First-principles data

| compound | symmetry | system | theory | remark | surface energy [J/m²] |
|---|---|---|---|---|---|
| MoO6RbTe (11-20) | P312, #149 | 5.3 Å film | r²SCAN | - | 0.35 |
| Ca3Ga3Ge2Mn (10-10) | P-62m, #189 | 18.1 Å film | MACE-MPA-0 (machine-learned potential) | - | 0.83 |
| GeOSr3 (100) | Pnma, #62 | 10.6 Å film | r²SCAN | - | 0.64 |
| Y5Te | P4/mmm | (110) surface, 13.4 Å film | PET-OMat-S (machine-learned potential) | - | 0.67 |
| In2Sn7 (10-10) | P-31m, #162 | 4.9 Å film | GGA-PBEsol | doubtful: the cells may differ in a second way, such as a distortion that only some of them made, so their differences needn't come from the stated change | 0.46 |
| Cl6Cs2Sn (10-10) | P-3m1, #164 | 18.7 Å film | PET-MAD-S 1.6+D3(BJ) (machine-learned potential) | - | 0.20 |
| RbHS | Cmcm | (100) surface, 4.9 Å film | BLYP | doubtful: it includes the strain energy of another functional's geometry | 0.09 |
| CuLaPdSn2 (010) | P21/m, #11 | 8.9 Å film | PET-OMat-S (machine-learned potential) | - | 0.87 |
| N2NiY2 (110) | I4/mmm, #139 | 9.7 Å film | MACE-MPA-0 (machine-learned potential) | - | 1.02 |
| Cd2HgS2Te (100) | I-4m2, #119 | 10.8 Å film | GGA-PBEsol | - | 0.28 |
| AsBaSb (010) | P21/m, #11 | 8.5 Å film | HSE | doubtful: it includes the strain energy of another functional's geometry | 0.35 |
| AlLa2Pd6 (10-11) | R-3m, #166 | 9.6 Å film | optB86b-vdW | doubtful: it includes the strain energy of another functional's geometry | 1.34 |
| AgHfZr2 (110) | P4/mmm, #123 | 4.4 Å film | HSE12s | doubtful: it includes the strain energy of another functional's geometry | 1.60 |
| ordered Ga0.5In0.5As (110) | Pmc21, #26 | 7.2 Å film | r²SCAN | - | 0.51 |
| Cd4HgS2Se3 | R3m | (11-20) surface, 8.5 Å film | GGA-PBEsol | - | 0.31 |
| TiBi2 | I4/mcm | (101) surface, 4.5 Å film | GGA-PBEsol | - | 0.77 |
| MgZrIrAl | F-43m | (110) surface, 6.8 Å film | vdW-DF-cx | doubtful: it includes the strain energy of another functional's geometry | 1.92 |
| Co2CuNb (110) | Fm-3m, #225 | 6.1 Å film | r²SCAN | - | 2.60 |
| AlCaN3Si (100) | P21, #4 | 4.9 Å film | N12-SX | doubtful: it includes the strain energy of another functional's geometry | 1.54 |
| AuRuTa (110) | I4mm, #107 | 11.7 Å film | r2SCAN+rVV10+SOC | - | 2.43 |
| CoNi (001) | C2/m, #12 | 15.1 Å film | MACE-MPA-0 (machine-learned potential) | - | 2.35 |
| FeSiU (010) | Pnma, #62 | 7.7 Å film | MACE-MPA-0 (machine-learned potential) | - | 1.71 |
| CrF6Rb (11-20) | R-3, #148 | 7.5 Å film | GGA-PBEsol | - | 0.08 |
| Sr2TiO3F2 | P4/nmm | (100) surface, 7.5 Å film | GGA-PBEsol | - | 0.58 |
| GaRhZr4 (100) | I422, #97 | 9.9 Å film | HSE | doubtful: it includes the strain energy of another functional's geometry | 1.92 |
| KRbS (010) | Pnma, #62 | 9.9 Å film | LDA | doubtful: it includes the strain energy of another functional's geometry | 0.38 |
| MgPd8 | I4/mmm | (100) surface, 8.2 Å film | PET-OMat-S (machine-learned potential) | - | 1.57 |
| WRu3 | I4/mmm | (100) surface, 3.8 Å film | TM | doubtful: it includes the strain energy of another functional's geometry | 3.66 |
| GaNbZr (100) | P4/nmm, #129 | 9.6 Å film | GGA-PBEsol | - | 2.29 |
| Ag2In2Sn | P4/mbm | (100) surface, 4.1 Å film | GGA-PBEsol | - | 0.73 |
| Al2AuCu3 (001) | I41/amd, #141 | 17.2 Å film | r²SCAN | - | 1.80 |
| ordered TiW0.5Mo0.5C2 (010) | C2/m, #12 | 7.6 Å film | r²SCAN | - | 3.22 |